DFT results

Mn₂Cu₂AsP in P4mm
functional: DFT-PBEsol
remark: not the ground state
formation energy: -0.12 eV per atom